First-principles data

Formula; Symmetry; Functional; Remark; Energy of formation [eV per atom]; experimental value
hexagonal BaAl4O7; P6_3/m; TPSS; doubtful: it includes the strain energy of another functional's geometry; -3.15; -
Y3Sc3SiSe3S2; P1; GGA-PBEsol; -; -1.75; -
hexagonal Mg2Ga; P-62m; r2SCAN+SOC; doubtful: it includes the strain energy of another functional's geometry; -0.15; Mg2Ga (P-62c): formation enthalpy = -27.2 kJ/mol (derived from measured fusion and liquid mixing enthalpies, fusion and mixing calorimetry)
monoclinic Cd4Se3Te; Cm; GGA-PBEsol; -; -0.50; -
monoclinic Nb2WMo8; C2/m; MACE-MPA-0 (machine-learned potential); -; -0.06; -
triclinic Y4Hf2ZrO12; P1; r2SCAN-L; doubtful: it includes the strain energy of another functional's geometry; -3.80; -
monoclinic ZrMoO5; C2/c; r2SCAN+rVV10; -; -2.72; -
tetragonal CsRbK2Ca4Sb4; I4mm; r²SCAN; -; -0.99; -
Ca2Cu4Ga3Si; P-4m2; PBEsol+D3; doubtful: it includes the strain energy of another functional's geometry; -0.32; -
Rb2SSe2; Cmc21; MS2; doubtful: it includes the strain energy of another functional's geometry; -0.88; -
Zr2Ti2C3; C2/m; SevenNet-l3i5 (machine-learned potential); -; -0.86; -
monoclinic SnGeSi2O8; Pm; r²SCAN; -; -2.29; -
tetragonal Y4Au5In; P4/mmm; HSE; doubtful: it includes the strain energy of another functional's geometry; -0.80; -
monoclinic Pd3Ag8; C2/m; PET-OMat-S (machine-learned potential); -; -0.07; -
monoclinic TaNi4Ga; C2/m; optB88-vdW; doubtful: it includes the strain energy of another functional's geometry; -0.28; -
rhombohedral CsK4CuBi2; R-3m; PET-OMat-S (machine-learned potential); -; -0.29; -